{"formula": "stepped Ir(211) with one Ir atom at a depth of 0.7 Å replaced by Nb", "xc": "rev-vdW-DF2", "height of Nb above the clean surface's top atoms [Å]": -0.63, "displacement of Nb from the lattice site [Å]": 0.09, "distance from Nb to the nearest Ir [Å]": 2.63, "Bader charge of Nb [e]": 1.44, "largest displacement of a host atom [Å]": 0.06}